DFT results

DD-RSH-CAM predicts that a vacancy on the Zn sublattice (VZn) in AsPSiZn in Cc (remark: further charges may be stable) has a (−/2−) double acceptor level above the valence band of 0.69 eV and a (−/2−) double acceptor level below the conduction band of 1.15 eV. DFT (r2SCAN) predicts that a pair made of a Mg dopant on a B site and a vacancy on the B sublattice (MgB–VB) in zincblende BN (remark: Mg_B–v_B(-4) may not be converged; Mg_B–v_B can rearrange into a lower defect; v_B(-3) may not be converged) has a pairing energy for Mg_B^{-} + V_B^{3-} -> (Mg_B–V_B)^{4-} (positive = bound) of -1.73 eV. RPA+ on HSE06's orbitals gives diffusion of interstitial Cu in ordered ferroelectric Hf0.5Zr0.5O2 (charge state +1) (remark: this method missed its lab check) a diffusion barrier along [1 0 0] of 1.15 eV. r2SCAN+rVV10 predicts that the (010) surface of Ba3TaAs3O in Pnma (ending in Ba over As) has an out-of-plane displacement of outer barium atoms (positive away from the slab centre) of -0.07 Å. r2SCAN+U gives a (010)-oriented surface of La5Mo2O12 in P1 (top layer 2 La, then 4 O, from the bulk band edges) an electron affinity (EA) of 1.05 eV. r2SCAN with HSE06 band edges predicts that a vacancy on the Mg sublattice (VMg) in Ca3MgO4 in Cmmm (in the growth environment that most promotes this defect) has a formation energy at the VBM for charge state +2 of 3.39 eV, a formation energy at the VBM for charge state +1 of 3.43 eV, a formation energy at the VBM for charge state -1 of 3.96 eV and a formation energy at the VBM for charge state -2 of 5.29 eV. hybrid DFT (HSE06) predicts that a pair made of a F dopant on a N site and H in an interstitial position (F_N–H_i) in wurtzite GaN (remark: shallow levels aren't counted) has an upper limit of the stable charge-state range of 3 e and a lowest charge at which the defect is stable of 1 e. hybrid DFT (HSE06) gives a (001)-oriented surface of Al6O11Sr2 in Pnnm (top layer 2 O (out of AlO4), then Al2O2, from the bulk band edges) an electron affinity (EA) of 1.72 eV. DFT (r2SCAN) gives a dilute Si solute in B2 InPd (remark: it replaces In) a solution enthalpy at the solid solubility limit of 0.89 eV and a ΔV of -4.2 Å³ per solute atom. DFT (r2SCAN) gives the (101) surface of InO in I4/mmm (ending in O over In, from the bulk band edges) an IP of 5.23 eV. DFT (r2SCAN) predicts that a (101)-oriented surface of chernovite (AsO4Y) (top layer Y, then 2 O) has a calculated E_g,surf of 4.46 eV. DFT (r2SCAN) gives a (101)-oriented surface of Ho3N4OP in I4/mcm (top layer a half layer of ON2, then Ho, N, HoP, N, Ho, ON2 and Ho, from the bulk band edges) (remark: 4f levels left out) an electron affinity (EA) of 2.66 eV.